Calculated properties

* one Y atom on free-standing monolayer 1H-MoS2 with O in place of both S atoms of one column, at the transition state for passing through: r2SCAN+rVV10 shortest yttrium–sulfur distance 2.91 Å, E_def of the sheet 8.20 eV